Compound	Space group	System	Theory	Volume per atom [Å3/atom]
scandium sulfide (Sc2S)	P4/nmm	under biaxial strain of +0.75% in the (100) plane	r2SCAN+D3(BJ)	20
Ni3Al	Fm-3m	-	PBEsol	11